Re2Os5B4 (R3m, No. 160) was studied in PBE, where its average volume per atom equals 11.6 Å3/atom.